Calculated properties

Fe6Zn2CN (space group Amm2)
functional: DFT (r2SCAN)
formation energy: 0.0 eV/atom

CaMo6Se2S6 (space group R-3)
functional: DFT (r2SCAN)
cell volume per atom: 19 Å3/atom

MgPt (space group P4/mmm)
functional: DFT (r2SCAN)
magnetic moment: 0.0 Bohr magnetons per atom

ZrTi2AuN (space group P4/mmm)
functional: DFT (r2SCAN)
cell volume per atom: 15 Å3/atom

NaAgF4 (space group I4/mcm)
functional: QSGW with the vertex
bandgap Eg (QSGW + vertex): 6.11 eV
minimum direct band gap from QSGW with vertex corrections: 6.23 eV

LiMnVO5 (space group C2)
functional: r2SCAN+U
calculated density: 3.30 g/cm3
decomposition energy (negative if stable): 37 meV atom⁻¹

AgUF6 (space group P42/m)
functional: DFT (r2SCAN)
formation energy: -3.2 eV/atom

ScIrAs (space group P-62m)
functional: DFT (r2SCAN)
calculated Eg: 0.0 eV

Cs4Au2O (space group I4/mmm)
functional: hybrid DFT (HSE06)
calculated min. direct gap: 1.44 eV

Gd6S11 (space group P2)
functional: DFT (PBE)
cell volume per atom: 22 Å3/atom

Heusler Ni2ZrGa (space group Fm-3m)
functional: DFT (r2SCAN)
bulk modulus B0: 167 GPa

Na2MgF4 (space group Pbam), gap: HSE06, wavelength: 589, thickness: 500
functional: r2SCAN with independent particles and HSE06's gap, at long wavelengths
zero-frequency IPA refractive index n(0): 1.34
Δn(ω→0) in the IPA: 0.005

Ni2TlGe2 (space group I4/mmm)
functional: r2SCAN+rVV10
calculated density: 8.38 g/cm3
decomposition energy (negative if stable): 292 meV atom⁻¹
cohesive energy: 3.99 eV/atom
DOS(EF): 0.48 per eV per atom

RbCu2I2Br (space group Cmcm)
functional: hybrid DFT (HSE06)
calculated min. direct gap: 3.48 eV

Fr2SeBr6 (space group Fm-3m)
functional: r2SCAN with spin-orbit coupling
valley splitting energy at the top of the valence band with the r2SCAN meta-GGA: 0.000 meV

LiCuSc2Se4 (space group R-3m)
functional: r2SCAN+rVV10
cell volume per atom: 20 Å3/atom